Simulation summary

Task: estimate the HSE result for CuGeTeO6 (C2/c).
Answer: high-frequency relative permittivity 3.92, refraction index 1.98, birefringence 0.135, normal-incidence reflectivity from ε∞ 0.108 and electronic polarizability 11.5 Å³ per formula unit